DFT results

| compound | symmetry | case | theory | result |
|---|---|---|---|---|
| NNbTa | P3m1 | - | r2SCAN | energy of formation -0.92 eV/atom |
| 2H-aluminium nitride | - | biaxially strained by +1.5% in the (0001) plane | r2SCAN | hole mass (harmonic mean over directions) 0.670 m_e; energy relative to the unstrained cell 6.694 meV/atom; mean in-plane stress, positive in tension 6.987 GPa |